formula	system	functional	remark	smallest bond length d(Ru–Ru) [Å]	upper end of the Ru–Ru bond-length range [Å]	substrate–adsorbate bond distance d(Ru–Cl) [Å]
pristine ruthenium (0001) substrate	surface Ru atom (bonded to 9 Ru, and to Cl of the adsorbate; level with the adsorbate-free surface's top heavy atom; one of 7 alike) beside the adsorbed product of the step TiCl4 → TiCl3* + Cl*, surface concentration Γ = 0.99 nm⁻²	r2SCAN+rVV10	the product may have lower forms	2.58	2.75	2.63